amorphous InGaZnO4, In atom (with a share of the trapped electrons; neighbours O at 2.13, 2.18, 2.22 and 2.23 Å; nearest metal Ga at 2.63 Å; 2.56 Å from the defect) at interstitial H (charge -1; as a hydroxyl; nearest metals Zn at 2.3 Å, Ga at 2.3 Å, In at 2.6 Å, Ga at 2.7 Å and Ga at 3.2 Å) | LAK on r²SCAN geometries (remark: such values missed their lab check, which had only other elements; a learned potential made the glass; it may ionize in a larger cell; metals trap two of the electrons, and in HSE06 such forms are almost never as stable as charge +1; includes a lasting rearrangement of the glass; the sign means little, as η is near 1) | C_Q (e²qQ/h) of ¹¹⁵In 218 MHz | EFG asymmetry parameter η 0.90
Ga-Zn-O in the amorphous phase (Ga:Zn at. ratio 1:2), Zn atom (bonded to 4 O; 3.99 Å from the defect) at an O vacancy (charge 0; the missing O was bonded to 1 Ga and 3 Zn; nearest metals Zn at 1.5 Å, Ga at 1.7 Å, Zn at 2.0 Å, Zn at 3.1 Å and Zn at 3.2 Å) | HSE06 on r²SCAN geometries (remark: such values missed their lab check; a learned potential made the glass) | QCC C_Q for Zn-67 -34.6 MHz
non-crystalline SiO2 with 4.1 surface OH groups per square nanometer, tricarbonyl(2,3-dimethylbutadiene)ruthenium adsorbed on a full inhibitor layer of acetic acid (bound by AcOH + OH* → C2H3O2* + H2O; 3.4 per nm²), 1.45 nm² surface unit cell | rev-vdW-DF2//r²SCAN+rVV10 (remark: not checked against measurements; one patch of a glass that a learned potential made; the slab has a lower form) | energy change on adsorption of the intact molecule (negative if bound) -0.64 eV
ZnO (No. 186), gallium on a zinc site at an I2-type (0001) stacking fault, charge state +1 | HSE06 on r²SCAN geometries (remark: not checked against measurements) | dopant segregation energy at the site closest to the fault plane, taken from the side of the polar fault with the lower dopant energy, negative values meaning segregation is favored 0.120 eV | dopant segregation energy at the most favorable site near the fault, taken from the side of the polar fault with the lower dopant energy, negative values meaning segregation is favored -0.009 eV